Calculated properties

LDA gives tetragonal (P42/nmc) ZrO2 with Pb on 9.38% of the cation sites and compensating vacancies on 4.69% of the O sites (stress-free, one quasi-random Zr29Pb3O61 cell) (remark: the same calculation in r2SCAN+rVV10 missed its lab check; the tetragonal cell is distorted, and is tetragonal only on average) a mean static permittivity (at fixed strain) of 38.0, a lowest principal static permittivity (at fixed strain) of 27.7, a middle principal static permittivity (at fixed strain) of 30.9 and a highest principal static permittivity (at fixed strain) of 55.4.

HSE06 (relaxed in HSE06) + transition-state theory with r2SCAN prefactors gives low-density a-InGaZnO4 (5.53 g/cm³) with interstitial H (168-atom sample no. 1) (remark: a learned potential made the glass; the activation energy is too high, to judge by measurements; the highest saddle's energy is only estimated) a log10 of the defect's diffusivity in cm²/s (charge +1, at 100 °C) of -16.5, a log10 of the defect's diffusivity in cm²/s (charge +1, at 200 °C) of -13.2, a log10 of the defect's diffusivity in cm²/s (charge +1, at 300 °C) of -11.1 and a log10 of the defect's diffusivity in cm²/s (charge +1, at 400 °C) of -9.6.